a RbMnF₃(100)/ZnSnAs₂(100) heterostructure was studied in r²SCAN+rVV10 with HSE06 band edges, where its VBM of RbMnF₃ relative to ZnSnAs₂ equals -1.50 eV and its CBM of RbMnF₃ relative to ZnSnAs₂ equals 3.34 eV.
Within r2SCAN, a crystalline AuMo/a-HfO₂ stack, with 4.5 O/nm² at the interface (remark: a learned potential made the glass; this method failed its lab check) is found to have a WF_eff of 4.827 eV.